Simulation summary

Compound & Space group & System & Functional & Average surface energy [J/m^2] & Energy of filled surface states above the top of the valence band [eV] & Energy of the lowest unoccupied surface state below the CBM [eV] & Isotropic part of the mean tensile surface stress [N/m] \\
\hline
La7GdO12 & I212121 & (101) surface, ending in LaO2 over La3O3 and, on the other side, ending in La over LaGdO6 & r2SCAN & 0.95 & 0.31 & 0.43 & 0.2 \\